First-principles data

Formula, Symmetry, System, Functional, Result
BiSb3STe5, Pm, "+2.4% [001] uniaxial strain, lateral dimensions fixed", rev-vdW-DF2, "energy relative to the unstrained cell 1.896 meV/atom; uniaxial stress, positive in tension 0.709 GPa"
Ti3N, R-3c, -, BLYP, volume 14.3 Å³/atom